harmonic transition-state theory on rev-vdW-DF2 run on surface reaction SiH2Cl* → SiH2* + Cl* on the Si-terminated IrSi(011) surface (axes b < a < c) (remark: this method missed its lab check on barriers) finished: log10 of the rate constant of the forward reaction in s⁻¹ at 200 °C = 11.4, log10 of the rate constant of the forward reaction in s⁻¹ at 300 °C = 11.7, log10 of the rate constant of the forward reaction in s⁻¹ at 400 °C = 11.9, common logarithm of the rate constant of the back reaction in s⁻¹ per site, at 300 °C and unit coverages = 8.9
harmonic transition-state theory on rev-vdW-DF2 run on the reaction Ir(CO)3* → Ir(CO)2* + CO* on Al/Ir-terminated IrAl(110) (remark: this method missed its lab check on barriers) finished: log10 of the rate constant of the forward reaction in s⁻¹ at 200 °C = 11.4, log10 of the rate constant of the forward reaction in s⁻¹ at 300 °C = 11.6, log10 of the rate constant of the forward reaction in s⁻¹ at 400 °C = 11.8, common logarithm of the rate constant of the back reaction in s⁻¹ per site, at 300 °C and unit coverages = 6.5
harmonic transition-state theory on rev-vdW-DF2 run on the reaction CH3CH* → CH3* + CH* on Si-terminated MnP-type RhSi(011) (axes b < a < c) (remark: this method missed its lab check on barriers) finished: log10 of the rate constant of the forward reaction in s⁻¹ at 200 °C = -7.3, log10 of the rate constant of the forward reaction in s⁻¹ at 300 °C = -3.7, log10 of the rate constant of the forward reaction in s⁻¹ at 400 °C = -1.2, common logarithm of the rate constant of the back reaction in s⁻¹ per site, at 300 °C and unit coverages = -2.2
harmonic transition-state theory on r²SCAN+rVV10//rev-vdW-DF2 run on loss of one H atom from adsorbed H2O to the Ru(10-15) surface, leaving OH* and H*, at an oxygen precoverage of 13.3 atoms per nm², cell cross-section 1.35 nm^2 (remark: the same calculation in rev-vdW-DF2 missed its lab check on clean surfaces' barriers; the layer rearranges into a higher form than its reference, and a lower one may exist; the barrier may be too high, as the path starts above the reactants' lowest state; the search may have missed a lower arrangement of the layer) finished: log10 of the rate constant of the forward reaction in s⁻¹ at 200 °C = -9.2, log10 of the rate constant of the forward reaction in s⁻¹ at 300 °C = -5.4, log10 of the rate constant of the forward reaction in s⁻¹ at 400 °C = -2.6, common logarithm of the rate constant of the back reaction in s⁻¹ per site, at 300 °C and unit coverages = 4.2
harmonic transition-state theory on optB88-vdW//rev-vdW-DF2 run on scission of CCN* into C2* and N* on γ-TiAl(110) terminated by Al (remark: the same calculation in rev-vdW-DF2 missed its lab check on barriers) finished: log10 of the rate constant of the forward reaction in s⁻¹ at 200 °C = 8.4, log10 of the rate constant of the forward reaction in s⁻¹ at 300 °C = 9.2, log10 of the rate constant of the forward reaction in s⁻¹ at 400 °C = 9.8, common logarithm of the rate constant of the back reaction in s⁻¹ per site, at 300 °C and unit coverages = 0.4
harmonic transition-state theory on rev-vdW-DF2 run on decomposition of adsorbed CCHCHCC(C)O to adsorbed CCHCHC and adsorbed CCO on the Ir(111) surface (remark: this method missed its lab check on barriers) finished: log10 of the rate constant of the forward reaction in s⁻¹ at 200 °C = 7.1, log10 of the rate constant of the forward reaction in s⁻¹ at 300 °C = 8.2, log10 of the rate constant of the forward reaction in s⁻¹ at 400 °C = 8.9, common logarithm of the rate constant of the back reaction in s⁻¹ per site, at 300 °C and unit coverages = 2.7
harmonic transition-state theory on RPBE//rev-vdW-DF2 run on Cl atom transfer from adsorbed SiClN(CH3)2 to the Si-terminated (112) surface of tetragonal MoSi2, leaving SiN(CH3)2* finished: log10 of the rate constant of the forward reaction in s⁻¹ at 200 °C = 8.4, log10 of the rate constant of the forward reaction in s⁻¹ at 300 °C = 9.2, log10 of the rate constant of the forward reaction in s⁻¹ at 400 °C = 9.7, common logarithm of the rate constant of the back reaction in s⁻¹ per site, at 300 °C and unit coverages = 6.8
harmonic transition-state theory on r²SCAN+rVV10//rev-vdW-DF2 run on reaction W((CH3)3CN)2* → W(CH3C(CH2)(CH3)N)((CH3)3CN)* + H* on W(110) (remark: the same calculation in rev-vdW-DF2 missed its lab check on barriers) finished: log10 of the rate constant of the forward reaction in s⁻¹ at 200 °C = 8.2, log10 of the rate constant of the forward reaction in s⁻¹ at 300 °C = 8.8, log10 of the rate constant of the forward reaction in s⁻¹ at 400 °C = 9.2